Calculated properties

low-density a-InGaZnO4 model with ρ = 5.53 g·cm⁻³, Ga atom (bonded to 5 O; to 6 O without the defect; 2.73 Å from the defect) at interstitial H (charge +1; as a hydroxyl; nearest metals Zn at 2.5 Å, Ga at 2.7 Å, In at 2.8 Å, Zn at 2.9 Å and Zn at 3.0 Å); LAK on r2SCAN geometries (remark: such values missed their lab check; a learned potential made the glass); gallium-71 quadrupolar coupling C_Q: -34.1 MHz
low-cristobalite SiO2 (101) facet terminated by single silanols at 4.9/nm², Zn atom (in C2H5Zn; bonded to C, and to O of the surface) of the adsorbed product of the step O-SiMe3* + ZnEt2 → O-ZnEt* + SiMe3Et (earlier: SiMe3(NMe2) binds at O-H and loses NMe2 as HNMe2), adsorbate coverage of 0.61 per nm²; r2SCAN on r2SCAN+rVV10 geometries (remark: the product may have lower forms); net Bader charge of the zinc atom in the ground state: 1.03 e; QTAIM charge of Zn in the presence of the core hole, including the hole's charge: 1.60 e; number of electrons gained by the adsorbate on core-hole formation from Bader analysis, which overestimates the charge transfer: 0.20
amorphous HfO2 with 6.7×10¹⁴ OH/cm², reaction [C6H6N]* + MoCl5 → Cl* + [C6H6N]MoCl4 at a full inhibitor layer of aniline (bound by aniline + OH* → C6H6N* + H2O; 4.2 per nm²), 1.19 nm² of surface per supercell; rev-vdW-DF2//r2SCAN+rVV10 (remark: not checked against measurements; one patch of a glass that a learned potential made); final-state energy with products adsorbed, relative to reactants at infinite separation: -1.68 eV
silicon (Si), substitutional Bi paired with interstitial C, charge +1, Cs symmetry, local vibrational mode: the 3rd highest of 3, mostly of atoms other than the defect's C; PBEsol at r2SCAN's lattice; harmonic vibrational frequency (64-site supercell, single k-point): 530 1/cm